Computed values

| compound | symmetry | method | result |
|---|---|---|---|
| CaRhCoP2 (calcium rhodium cobalt phosphide) | I-4m2, tetragonal | DFT-PBEsol | elastic constant C13 86.43 GPa; elastic constant C33 236.5 GPa; elastic constant C44 89.89 GPa; largest spin moment on one atom 0.440 μB; Poisson's ratio (Hill average) 0.246; longitudinal speed of sound in a polycrystal 6.236 km/s |
| Co-Ag-Al compound CoAgAl2 | P-3m1, trigonal | DFT-PBEsol | elastic constant C13 85.83 GPa; elastic constant C33 251.5 GPa; elastic constant C44 60.01 GPa; largest spin moment on one atom 0.667 μB; Poisson's ratio (Hill average) 0.296; longitudinal speed of sound in a polycrystal 5.740 km/s |
| La3Cu | P4/mmm | DFT-PBEsol | elastic constant C13 23.32 GPa; elastic constant C33 40.02 GPa; elastic constant C44 28.23 GPa; Poisson's ratio (Hill average) 0.234; longitudinal speed of sound in a polycrystal 2.937 km/s; transverse speed of sound in a polycrystal 1.732 km/s |
| Fe-Pt-Pd-Ni compound Fe2PtPdNi2 | P4/mmm, tetragonal | DFT-PBEsol | elastic constant C13 180.6 GPa; elastic constant C33 281.3 GPa; elastic constant C44 121.1 GPa; largest spin moment on one atom 2.823 μB; Poisson's ratio (Hill average) 0.320; longitudinal speed of sound in a polycrystal 5.335 km/s |
| FeBiO4 (iron bismuth oxide) | I4_1md, tetragonal | DFT-PBEsol | elastic constant C13 92.62 GPa; elastic constant C33 374.3 GPa; elastic constant C44 48.04 GPa; largest spin moment on one atom 2.553 μB; Poisson's ratio (Hill average) 0.345; longitudinal speed of sound in a polycrystal 4.665 km/s |
| Ti-Ta-Bi compound Ti2TaBi | P4/mmm, tetragonal | DFT-PBEsol | elastic constant C13 81.99 GPa; elastic constant C33 229.2 GPa; elastic constant C44 74.04 GPa; Poisson's ratio (Hill average) 0.279; longitudinal speed of sound in a polycrystal 4.517 km/s; transverse speed of sound in a polycrystal 2.500 km/s |
| Sc-Zr-Co compound Sc2ZrCo3 | P4/mmm, tetragonal | DFT (r2SCAN) | elastic constant C13 60.99 GPa; elastic constant C33 206.5 GPa; elastic constant C44 62.68 GPa; largest spin moment on one atom 1.205 μB; Poisson's ratio (Hill average) 0.249; longitudinal speed of sound in a polycrystal 5.697 km/s |
| ordered Ba0.5Sr0.5TlI3 | R3, rhombohedral | DFT-PBEsol | elastic constant C13 13.14 GPa; elastic constant C33 14.88 GPa; elastic constant C44 4.19 GPa; Poisson's ratio (Hill average) 0.409 |